First-principles data

loss of one H atom from adsorbed CH2C(O)CHC(CH2)O to the Ru(10-11) surface, leaving CH2C(O)CHC(CH)O* and H* / rev-vdW-DF2 (remark: not checked against measurements) / reaction energy (each species adsorbed separately): 0.13 eV